Computed values

CaRu2P2 (space group I4/mmm) | BEEF-vdW | volume per atom 16.4 Å³ per atom
Sc4As3Se (space group Cmmm), in the unit cell of Sc4As3S | DFT (r2SCAN) | density of states within about 0.2 eV of the Fermi energy 0.228 states/eV per atom